Q: What does HSE06 give for a Sb–vacancy defect pair ($\mathrm{Sb_{Sn}}$–$\mathrm{V_{Sn}}$) in rutile SnO$_{2}$ [P4$_{2}$/mnm] (charge -2, spin 1/2, about C1 symmetry, nucleus: Sn with 6 O at 2.02 to 2.08 Å, 2.06 Å from the atom with the most spin) (remark: not fully relaxed; the isotropic part lacks core polarization)?
A: The principal ¹¹⁹Sn hyperfine value (smallest in size) is 237 MHz, the principal ¹¹⁹Sn hyperfine value (middle in size) is 245 MHz and the principal ¹¹⁹Sn hyperfine value (largest in size) is 257 MHz.